As1 F1 Pt1, 2D sheet, ε_yy = +3%, other strain components zero, y in-plane and ⊥ shortest lattice vector
functional: DFT (PBEsol)
remark: doubtful
ionization energy: 6.00 eV

Mo1 S3 Se1 W1, 2D sheet
functional: DFT (PBEsol)
remark: doubtful
ionization energy: 5.89 eV

Bi3 Sb1 Se2 Te4, 2D sheet, +0.75% in-plane biaxial strain
functional: RPBE
remark: doubtful
ionization energy: 5.66 eV

Br4 Cl1 Ge4 N1, 2D sheet
functional: DFT-LDA
remark: doubtful
ionization energy: 5.85 eV

magnesium chloride MgCl2, 2D sheet
functional: DFT-LDA
ionization energy: 8.33 eV

cadmium fluoride CdF2, 2D sheet, uniaxial strain ε_xx = +1.6%, x ∥ shortest lattice vector
functional: DFT (PBE)
ionization energy: 8.73 eV

Bi1 Sb1 Se1 Te2, 2D sheet
functional: DFT (PBEsol)
remark: doubtful
ionization energy: 5.22 eV

O4 S1 Sn1, 2D sheet
functional: PW91
ionization energy: 7.75 eV